Simulation summary

yttrium gallium aluminum nitride (Y2GaAlN4) (#74), Imma-type order, 46% pairs of dissimilar atoms / DFT-HSE06 (remark: doubtful: it includes the strain energy of another functional's geometry) / configurational energy (P2/m ordering taken as zero): 6.886 meV atom⁻¹